1. Al6 As6 Ga1 N1 (Cm): DFT (r2SCAN) mean distance between the nitrogen site and the 4 closest atoms 2.038 Å
2. Ga4 In1 N3 Sb2 (Cm): DFT-PBEsol mean distance between the nitrogen site and the 4 closest atoms 2.011 Å